## trigonal TaMoN2 (P3m1, no. 156)
r2SCAN meta-GGA results
atomic volume: 10.4 Å^3/atom